Calculated properties

When BiAg6Au2 (Immm) is calculated with r2SCAN (remark: doubtful: the k-mesh, or the interpolation on it, may be too coarse), the a is 3.093 Å, the lattice constant b is 8.897 Å, the c is 12.30 Å and the longest Bi–neighbour distance in the first coordination sphere is 3.093 Å. When Cu2Nb5 (I4/mmm) is calculated with r2SCAN, the density of states within about 0.2 eV of the Fermi energy is 0.912 states/eV per atom. When V2Ni2Si3Ge (P4mm) is calculated with WC, the atomic volume is 12.3 Å³/atom. We ran HSE06 on NbCu2CoAl2 (Pmma) (+2% uniaxial strain along [010], other dimensions held) and found that its density of states within about 0.4 eV of the Fermi energy is 0.382 states/eV per atom, its energy relative to the unstrained structure is 3.416 meV atom⁻¹ and its uniaxial stress (+ tensile, − compressive) is 3.816 GPa. We ran EAM (force field) on PtAg3Cu4 (Pmm2) (-0.75% biaxial strain in the (010) plane) and found that its atomic volume is 14.3 Å³/atom. We ran PBEsol on MgCr3VSe8 (R3m) and found that its net magnetic moment μ is 0.69 Bohr magnetons per atom. We ran HSE06+D3 on C4H5N3O5 (P-1) and found that its calculated lowest direct bandgap is 3.800 eV. We ran r2SCAN on ordered KBr0.5I0.5 (P4/mmm) and found that its θD from elastic constants is 154.0 K. When Rb3OsSe4 (I4/mmm) is calculated with PBEsol, the density of states within about 0.2 eV of the Fermi energy is 0.683 states/eV per atom, the spin polarization ratio near the Fermi energy is 29.62 % and the maximum site-projected spin moment is 0.660 μB. We ran MACE-MPA-0 (machine-learned potential) on WTa3C3 (R3m) (remark: without LO-TO splitting) and found that its maximum zone-center phonon frequency (no LO-TO splitting) is 616 1/cm. We ran HSE06 on PbAl2Co2 (P-3m1) and found that its calculated band gap Eg is 0.00 eV. We ran LDA on Pt3Rb2S4 (Fmmm) (-3% (001) biaxial strain) and found that its energy relative to the unstrained structure is 13.21 meV atom⁻¹ and its mean in-plane stress (negative in compression) is -3.022 GPa. We ran LDA on TaO2 (R-3m) (remark: doubtful: it includes the strain energy of another functional's geometry) and found that its E_f is -2.64 eV/atom. We ran SCAN on MgCdSeTe (Pmn21) (cell parameters taken from HgMgSeTe) and found that its calculated band gap Eg is 1.53 eV. When In3AlNAs3 (P3m1) (+2.4% biaxial strain in the (0001) plane) is calculated with vdW-DF, the atomic volume is 27.0 Å³/atom. We ran PBEsol on AlPt5 (P4/mmm) (remark: without LO-TO splitting) and found that its maximum zone-center phonon frequency (no LO-TO splitting) is 350 1/cm. When CoCdO2 (P4/nmm) is calculated with SOGGA (remark: not the ground state; without LO-TO splitting), the maximum zone-center phonon frequency (no LO-TO splitting) is 527 1/cm. When Sc4Sr2BaO9 (R-3m) is calculated with mBEEF, the me* is 0.78 m_e. When TiKTe2 (R3m) (cell parameters taken from KZrTe2) is calculated with r2SCAN, the spin polarization ratio near the Fermi energy is 100 % and the maximum site-projected spin moment is 1.036 μB. When wurtzite HgSe (P63mc) is calculated with HSE06 (remark: doubtful: it includes the strain energy of another functional's geometry), the energy difference ΔE with respect to the P63/mmc phase is -116.7 meV atom⁻¹. We ran LMBJ on V2O5 (P-1) (remark: doubtful) and found that its harmonic average of the effective mass of holes over crystal directions is 3.443 m_e. We ran SevenNet-l3i5 (machine-learned potential) on Ta2NiCo6Si2 (P3m1) and found that its E_f is -0.32 eV/atom. When SrCaO2 (P-3m1) is calculated with PBEsol, the bulk modulus is 99 GPa. We ran r2SCAN on Ni5Sn (Cmmm) (+2% biaxial strain in the (001) plane) and found that its atomic volume is 12.0 Å³/atom.